Computed values

AsNi<sub>5</sub>Te<sub>2</sub> (space group Fmmm)
functional: r²SCAN+D3(BJ)
computed band-gap energy: 0.00 eV

TiCl2 (space group R3m), sheet, 1 layer
functional: HSE06+D3(BJ)
computed band-gap energy: 1.44 eV

(100)-oriented MoNZr surface (space group P4/nmm), d<sub>slab</sub> = 11.2 Å
functional: DFT-HSE06
computed band-gap energy: 0.00 eV

Zr2In (space group C2/m), (100) surface, 11.5 Å film
functional: DFT-HSE06
computed band-gap energy: 0.00 eV

Rh<sub>5</sub>ScTi<sub>4</sub> (space group P4/mmm)
functional: DFT-PBEsol
computed band-gap energy: 0.00 eV

(010)-oriented Ni<sub>5</sub>Ru surface (space group Pmmn), d<sub>slab</sub> = 3.7 Å
functional: HISS
computed band-gap energy: 0.00 eV

AlAs<sub>4</sub>Ga<sub>5</sub>P<sub>2</sub> (space group Cm)
functional: DFT-PBEsol
computed band-gap energy: 0.96 eV

BaBiK, film with its surfaces parallel to the (11-20) planes, thickness ~12 Å, Au replacing the outermost K atoms
functional: DFT (LDA)
computed band-gap energy: 0.00 eV